Simulation summary

| Crystal | Space group | Case | Functional | Remark | Highest optical phonon frequency at Γ [cm-1] |
|---|---|---|---|---|---|
| BaZrSe3 | Cmmm, #65 | with the lattice vectors of BaZrS3 | MACE-MPA-0 (machine-learned potential) | without LO-TO splitting | 265 |
| TaNbAsP | Pc, #7 | biaxially strained by +1.5% in the (010) plane | SOGGA | without LO-TO splitting | 373 |
| SnH4 | C2/c, #15 | at 1 gigapascals | HSE06+D3 | without LO-TO splitting | 1966 |
| CuGePSe | R3m, #160 | - | PET-OMat-S (machine-learned potential) | without LO-TO splitting | 345 |